We ran PBE on scheelite-type SrMoO₄ (0 0 1) (I4₁/a, No. 88) (12.2 Å film) and found that its surface energy per unit area is 0.38 J/m2.
When gallium on the silicon site (GaSi) (site 1 of 2) in Sr₃LaSi₈ (R32, No. 155) (1 in 16) is calculated with optB88-vdW, the density of states within about 0.4 eV of the Fermi energy is 0.299 states/eV per atom.
When a neutral P interstitial in ScAlPAs (Pmn21) (32-atom cell, from the pure elements) is calculated with LDA (remark: doubtful: it includes the strain energy of another functional's geometry), the energy of formation is 0.94 eV.
We ran vdW-DF-cx on LaYScAlO₆ (I4̄, No. 82) (remark: doubtful: it includes the strain energy of another functional's geometry) and found that its energy relative to the composition-weighted average of LaYAl₂O₆ and LaYSc₂O₆ in their I4̄2m forms is -0.490 meV atom⁻¹.
When a neutral niobium monovacancy (VNb) in NbO (Pm3̄m, No. 221) (24-atom cell, O-rich) is calculated with r2SCAN, the energy of formation is -2.56 eV.
When Na3BN2 (P21/c) is calculated with LDA, the calculated maximum gap around the Fermi energy is 1.641 eV and the calculated electronic gap between occupied and empty levels is 1.641 eV.
We ran PET-OMat-S (machine-learned potential) on Hf₂ZrC₃ (P2/m, No. 10) and found that its atomic volume is 12.7 Å3/atom.
When an atomically thin sheet of Sn₃S₂Se₄ (C2/m, No. 12) (1 layer) is calculated with PBE+D3(BJ), the calculated E_gap is 1.01 eV.
We ran PBEsol on PbSnS₂ (101̄0) (R3̄m, No. 166) (7.1 Å film) and found that its average nearest-neighbor distance ⟨dNN⟩ is 2.663 angstrom, its slab thickness between the outermost nuclei is 6.231 angstrom and its minimum interatomic distance is 2.593 angstrom.
We ran LAK on NbMoS4 (Pmmn) (remark: doubtful) and found that its density of states within about 0.4 eV of the Fermi energy is 0.407 states/eV per atom.
We ran PBE on Ti₂GeO₆ (C2, No. 5) (remark: doubtful) and found that its directional harmonic mean hole mass ⟨1/mh*⟩⁻¹ is 2.748 m₀.
We ran HSE06 on MnS (Fm3̄m, No. 225) (remark: not the ground state) and found that its magnetic moment per atom is 2.48 μB per atom.
We ran r2SCAN on a neutral gallium-on-hafnium antisite defect (GaHf) in Hf₃Ti₂Ga₃ (P6₃/mcm, No. 193) (32-atom cell, from the pure elements) (remark: doubtful: it includes the strain energy of another functional's geometry) and found that its energy of formation is 1.35 eV.
We ran SevenNet-0 (machine-learned potential) on ordered Sn₀.₂₅Si₀.₅Ge₀.₂₅O₂ (P1̄, No. 2) and found that its formation energy from the elements is -2.08 eV/atom.
We ran PBE on ordered Sn₀.₅Ge₀.₅Te (Pm, No. 6) and found that its lattice parameter along the a axis is 4.520 angstrom, its cell length b is 4.367 angstrom, its c lattice constant is 6.307 angstrom, its crystallographic density Dx is 5.960 g/cc, its average nearest-neighbor distance ⟨dNN⟩ is 2.907 angstrom and its mean nearest-neighbour (NN) distance of tellurium for a coordination number of 6 is 3.158 angstrom.
When Al₃P₂As (1 0 0) (I4̄m2, No. 119) (9.9 Å film) is calculated with HSE06@PBE, the calculated lowest direct bandgap is 1.823 eV.
We ran PBE on a neutral zirconium monovacancy (VZr) in Zr₃N₄ (I4̄3d, No. 220) (28-atom cell, N-rich) (remark: doubtful: it includes the strain energy of another functional's geometry) and found that its energy of formation is 7.87 eV.
When the (11-20) surface of InAl2N3 (P3m1) (4.9 Å film) is calculated with HSE06@PBE, the ionisation energy is 5.90 eV.
We ran r2SCAN+rVV10 on tellurium on the selenium site (TeSe) in HfSSe (P6̄m2, No. 187) (1 in 8) (remark: doubtful: the average over energy may be far from the value at the Fermi level itself, and can even change the other way) and found that its density of states within about 0.4 eV of the Fermi energy is 0.170 states/eV per atom.
We ran MACE-MPA-0 (machine-learned potential) on selenium on the bromine site (SeBr) in Mg₃F₂Br₄ (I4/mmm, No. 139) (1 in 16) and found that its ΔE_sub is 1.80 eV.
When the (110) surface of zinc-blende AlAs (F-43m) (8.1 Å film) is calculated with PBEsol, the electron affinity is 4.34 eV. Experimentally, AlAs (zincblende, F-43m) has an electron affinity of 3.5 eV (298 K).
When ordered MgCl₁.₅Br₀.₅ (P6̄m2, No. 187) is calculated with PET-OMAD-S (machine-learned potential), the modulus of rigidity (Hill average) is 8.77 GPa, the Young's modulus (Voigt–Reuss–Hill average) is 24.34 GPa, the elastic modulus C11 is 38.79 GPa, the elastic modulus C12 is 37.37 GPa, the elastic modulus C13 is 13.33 GPa and the elastic modulus C33 is 134.6 GPa.
When selenium on the chlorine site (SeCl) in LuBi₂O₄Cl (P4/mmm, No. 123) (1 in 4) is calculated with SevenNet-0 (machine-learned potential), the ΔE_sub is 2.01 eV.
When FeCo (Pm-3m) is calculated with r2SCAN, the magnetic moment per atom is 2.38 μB per atom. In experiments on it, the saturation moment per atom is 2.35 μB (CsCl type (B2), atomically ordered).
We ran PBEsol on Fe₂Ni₃ (1 0 0) (C2/m, No. 12) (3.6 Å film) and found that its E_vac − EF is 4.74 eV.
When ordered Ba₀.₅Ca₀.₅SnO₃ (Fm3̄m, No. 225) is calculated with PBEsol, the formation energy from the elements is -2.26 eV/atom.
When a neutral calcium monovacancy (VCa) in CaCuF₄ (I4/mcm, No. 140) (24-atom cell) is calculated with PBE, the average outward relaxation of the first-neighbor shell around the defect is 0.246 angstrom and the largest displacement of a host atom is 0.322 angstrom.
We ran HSE06@PBE on ilmenite-type ZnGeO₃ (112̄0) (7.5 Å film) and found that its electron affinity is 4.92 eV.
We ran PBEsol on a neutral lithium interstitial (Liᵢ) in GaN (R3̄m, No. 166) (28-atom cell) and found that its largest displacement of a host atom is 0.245 angstrom.
We ran PBEsol on a neutral lithium interstitial (Liᵢ) in ordered Si₀.₅Ge₀.₅ (P6₃mc, No. 186) (32-atom cell, Si-rich) and found that its energy of formation is 0.09 eV.
When zinc-blende GaP (1 1 0) (5.8 Å film) is calculated with PBE0@PBE, the calculated E_gap is 1.79 eV. In the lab, bulk GaP (F-43m) shows a band gap of 2.26 eV (approximate).
When a neutral silicon monovacancy (VSi) (site 2 of 2) in ordered Ge₀.₂₅Si₀.₇₅O₂ (Cmmm, No. 65) (24-atom cell, from the pure elements) is calculated with SevenNet-l3i5 (machine-learned potential), the energy of formation is 14.27 eV.